DFT results

HSE06 hybrid DFT predicts that a Si vacancy near the SiO2/Si0.75Ge0.25(110) interface (Si0.75Ge0.25 strained to Si) (2.9 Å into the Si0.75Ge0.25 from interface 1) (remark: one site in one model; a metastable level; the carrier is trapped on other atoms nearby; this method missed its lab check) has a thermodynamic charge-state transition energy (-1/-2) from the valence band top of Si0.75Ge0.25 of 0.70 eV.